Computed values

pristine Co(0001), surface Co atom (bonded to 9 Co, and to C and N of the adsorbate; 0.1 Å below the adsorbate-free surface's top heavy atom) beside intact adsorbed benzotriazole, coverage 1.19 × 10¹⁴ cm⁻²
functional: r2SCAN on r2SCAN+rVV10 geometries
initial-state Bader charge of Co (no core hole): 0.13 e
final-state Bader charge of Co, including the core-hole charge: 0.00 e
on-site spin magnetic moment μs of Co (ground state, no core hole): 1.77 Bohr magnetons
local spin moment ms(Co) with the core hole present: 0.43 Bohr magnetons

ruthenium monosilicide (space group Pm-3m), vacancy-mediated migration of Co, substitutional on the Si site, paired with V_Si
functional: r2SCAN meta-GGA
remark: a structure wasn't relaxed in its final electronic state
net atomic charge of Co from Bader analysis, lowest-energy state: 0.49 e
magnetic moment of the cobalt atom in the minimum-energy configuration: 1.89 Bohr magnetons
relaxation volume in the lowest-energy state: -6.4 Å3
shortest Co-Ru distance in the lowest-energy state: 2.55 angstrom
shortest Co-Si distance in the lowest-energy state: 2.83 angstrom

rhenium (space group P63/mmc), substitutional Co solute on the Re site at the (0001) deformation fault (I2)
functional: r2SCAN meta-GGA
Bader charge on Co at the site closest to the fault plane: -0.07 e
d_min(Co–X) at the site nearest the fault plane, X = any neighboring atom: 2.682 angstrom
Q_Bader(Co), far from the fault: -0.11 e
nearest-neighbor distance of Co far from the fault: 2.684 angstrom
V_rel (far from the fault): -4.2 Å3

ditungsten nitride (space group I41/amd), Co interstitial migration
functional: r2SCAN meta-GGA
Bader charge on Co at the saddle point: -0.15 e
magnetic moment of Co at the transition state: 0 Bohr magnetons
defect relaxation volume in the saddle-point configuration: 17.2 Å3
shortest Co–N separation in the transition-state geometry: 2.01 angstrom
shortest Co–W separation in the transition-state geometry: 2.14 angstrom